{"compound": "HfZrGe2O8", "space_group": "Pm", "method": "SevenNet-l3i5 (machine-learned potential)", "remark": "without LO-TO splitting", "top zone-centre optical mode [cm⁻¹]": 841}